{"formula": "La4AsPSe2", "sg": "C2, No. 5", "xc": "HISS", "calculated band gap [eV]": 0.0}
{"formula": "MoSSe", "sg": "Pnnm, No. 58", "case": "nanosheet, thickness of 2 layers", "xc": "HSE06+D3", "electron affinity [eV]": 3.8}
{"formula": "HfIrCoIn", "sg": "Imm2", "xc": "SevenNet-0 (machine-learned potential)", "compression modulus [GPa]": 173}
{"formula": "Ca8Pt5Au", "sg": "I-4", "case": "neutral Ca vacancy (site 1 of 2), 28-atom cell", "xc": "DFT-HSE06", "density of states within about 0.4 eV of the Fermi energy [states/eV per atom]": 0.302}
{"formula": "YZrN2", "sg": "P4/mmm", "case": "(110) surface, 7.0 Å film", "xc": "DFT-HSE06", "work function φ [eV]": 1.7}
{"formula": "CaF2", "sg": "Fm-3m, No. 225", "case": "point defect Nb_Ca, doped with 5% niobium", "xc": "DFT-HSE06", "remark": "doubtful: a missing or small moment may come from starting with too little spin, or none", "total magnetization of the cell [μB]": 1, "max. atomic spin moment m_s [μB]": 0.666}
{"formula": "Bi2Sb4Se4Te5", "sg": "Cm, No. 8", "xc": "r2SCAN+D3(BJ)", "ΔH_f [eV per atom]": -0.2}
{"formula": "Au2BrI", "sg": "P42cm, No. 101", "xc": "optB88-vdW", "remark": "without LO-TO splitting", "highest-frequency Γ mode without LO–TO splitting [1/cm]": 216}
{"formula": "In5Ga2P7", "sg": "R3m, No. 160", "case": "point defect Ge_Ga (site 2 of 2), 1-in-6 replacement", "xc": "DFT-r2SCAN", "lattice parameter a [angstrom]": 4.104, "cell parameter along the c axis [angstrom]": 69.99, "average of the 4 shortest interatomic distances from the doping site [angstrom]": 2.491, "per-atom volume change ΔV/V_0 [%]": 0.517}
{"formula": "LuAlC", "sg": "P21/m", "xc": "DFT-PBEsol", "V/N [Å^3/atom]": 15}
{"formula": "ScZrBi", "sg": "P4/nmm, No. 129", "xc": "DFT-PBEsol", "compression modulus [GPa]": 84}
{"formula": "CaSn2Te3(11-20) surface", "sg": "P-3m1, No. 164", "case": "slab thickness = 6.7 Å", "xc": "DFT-HSE06", "calculated band gap [eV]": 0.5}
{"formula": "Nb2AlC MAX phase", "xc": "WC", "density of states within about 0.4 eV of the Fermi energy [states/eV per atom]": 0.364}
{"formula": "WAlN2", "sg": "P3m1, No. 156", "xc": "DFT-PBEsol", "V/N [Å^3/atom]": 11}
{"formula": "HgAlGa3Sb4Te", "sg": "Pm, No. 6", "xc": "DFT-r2SCAN", "calculated band gap [eV]": 0.4}
{"formula": "In3Au3PdSn2", "sg": "P3m1, No. 156", "xc": "DFT-r2SCAN", "density of states within about 0.4 eV of the Fermi energy [states/eV per atom]": 0.331}